- In3GaP4 [Pm]: r²SCAN volume 24.3 Å^3/atom
- PtIn [P63/mmc]: GGA-PBEsol volume 20.0 Å^3/atom